beryllium diphosphide (P21/c, #14)
functional: DFT-r2SCAN
average Bader charge of Be: 1.59 e
average Bader charge of P: -0.80 e

Cu2TeS (P-4m2)
functional: DFT-r2SCAN
unscreened Drude plasma energy: 4.75 eV
smallest principal value of unscreened ħω_p: 3.51 eV
lowest plasmon energy: 2.57 eV
transparency window width above the plasmon energy: 0.00 eV
plasmonic figure of merit −ε′/ε″ at 633 nm: 3.3
solar energy absorption of an opaque layer: 31 %

In12Pd7Sr2 (P-6, #174)
functional: DFT-r2SCAN
N_4d(EF) of Sr in states/(eV·Sr atom): 0.32
N_4d(EF) of Pd in states/(eV·Pd atom): 0.17
N_5s(EF) of In in states/(eV·In atom): 0.052
N_5p(EF) of In in states/(eV·In atom): 0.37

C15H13NO3 (P-1, #2)
functional: r²SCAN+rVV10
ΔE_hull: 189 meV/atom
cohesion energy: 5.18 eV/atom
density ρ: 1.47 g/cm^3

Al9Co3Si (P63/mmc, #194)
functional: DFT-r2SCAN
ε′(633 nm): -1.2
imaginary part of the dielectric constant at a wavelength of 633 nm: 29

K6TeO6 (R-3, #148)
functional: DFT-r2SCAN
formation energy from the elements: -1.52 eV/atom

InHf (P4/mmm, #123)
functional: DFT-r2SCAN
reflectance at 450 nm: 45 %
reflectance at 550 nm: 48 %
reflectance at 633 nm: 49 %
reflectance at 650 nm: 49 %

barium zirconate (R-3, #148)
functional: r²SCAN shifted to the HSE06 gap
E_onset (direct absorption, α = 1/μm): 6.06 eV
calculated absorption onset energy minus bandgap: 0.18 eV
E_onset (direct absorption, α = 10/μm): 6.46 eV
α_direct at λ = 589 nm: 0.00 per μm
photovoltaic efficiency limit of a 0.5 μm film from direct optical transitions: 0.0 %

In4Zn2Y3 (C2/m, #12)
functional: DFT-r2SCAN
average interband ε₂ between 800 and 2500 nm: 24

Au2GeBi (Pmmn, #59)
functional: DFT-r2SCAN
Au 5d orbital occupancy per atom: 9.6
centroid of the occupied Au 5d PDOS (EF = 0): -5.01 eV
Ge 4s orbital occupancy per atom: 1.7
centroid of the occupied Ge 4s PDOS (EF = 0): -8.33 eV
Ge 4p orbital occupancy per atom: 2.8
centroid of the occupied Ge 4p PDOS (EF = 0): -3.62 eV

Sn4Ga3MgSr2 (P-4m2, #115)
functional: DFT-r2SCAN
CIE 1976 lightness: 82
a* value: -2
color parameter b*: 0.00
C* value in CIELAB color space: 2

Ni4Ca2Ge3As (P4mm, #99)
functional: DFT-r2SCAN
N_3d(EF) of Ca in states/(eV·Ca atom): 0.35
N_3d(EF) of Ni in states/(eV·Ni atom): 0.75
N_4s(EF) of Ge in states/(eV·Ge atom): 0.045
N_4p(EF) of Ge in states/(eV·Ge atom): 0.40
N_4s(EF) of As in states/(eV·As atom): 0.036
N_4p(EF) of As in states/(eV·As atom): 0.40